Simulation summary

Li$_5$H$_4$F (R3m, No. 160) | DD-r²SCANH | calculated energy band gap: 7.42 eV
Hf2InC MAX phase (P63/mmc) | GGA-PBEsol | calculated energy band gap: 0.00 eV [experimental value: band gap 0 eV (211 MAX phase, a metal, no gap)]
SbAsI$_3$Br$_3$ (R3, No. 146) | HSE | calculated energy band gap: 2.98 eV
KLi2As (Pmmn) | HSE | calculated energy band gap: 1.37 eV